N diffusion along the Σ17 (530)[001] symmetric tilt grain boundary in bcc Mo | r2SCAN (remark: this method missed its lab check) | migration barrier of the interstitial N (along [001]): 1.31 eV | migration barrier of the interstitial N (along [3-50]): 1.31 eV
nitrogen diffusion along the (001) Σ5 twist boundary in fcc Rh | RPBE (remark: the same calculation in r2SCAN missed its lab check) | migration barrier of the interstitial N (along [310]): 1.10 eV | migration barrier of the interstitial N (along [-130]): 0.94 eV
N diffusion along the coincidence interface of Mo(110) with N-terminated WC-type TaN(0001), 15:14 heterointerface supercell, azimuthal angle 0.4°, misfit strain of 1.4% and -0.7% accommodated in TaN | RPBE (remark: the same calculation in r2SCAN missed its lab check; an idealized interface) | migration barrier of the interstitial N (along [-111]): 2.17 eV | migration barrier of the interstitial N (along [1-12]): 2.17 eV
nitrogen diffusion along the CSL heterointerface of Mo(110) and Ti-terminated TiN(111), 14:13 heterointerface supercell, azimuthal angle 0.8°, misfit strain of 0.2% and -2.7% accommodated in TiN | PBEsol (remark: the same calculation in r2SCAN missed its lab check; an idealized interface) | migration barrier of the interstitial N (along [-111]): 2.24 eV | migration barrier of the interstitial N (along [1-12]): 2.24 eV
N diffusion along the (11-23)[1-100] symmetric tilt grain boundary in hcp Ru | RPBE (remark: the same calculation in r2SCAN missed its lab check) | migration barrier of the interstitial N (along [1-100]): 0.75 eV | migration barrier of the interstitial N (along [11-2-2]): 0.83 eV
N diffusion along the coincidence interface of Cu(111) with bcc Ta(110), heterointerface cell of 14:10 surface cells at 10.2°, Ta lattice strained to fit by 3.1% and -2.7% | RPBE (remark: the same calculation in r2SCAN missed its lab check; an idealized interface; the defect probably lies lower away from the interface) | migration barrier of the interstitial N (along [-101]): 1.37 eV | migration barrier of the interstitial N (along [1-21]): 1.37 eV
N diffusion along the coincidence interface of Ir(111) with two sheets of graphene, supercell with 13:16 surface unit cells, rotation angle 13.9°, in-plane strains in graphene of -0.5% and -0.5% | RPBE+D4 (remark: the same calculation in r2SCAN missed its lab check; an idealized interface) | migration barrier of the interstitial N (along [-101]): 0.91 eV | migration barrier of the interstitial N (along [1-21]): 0.91 eV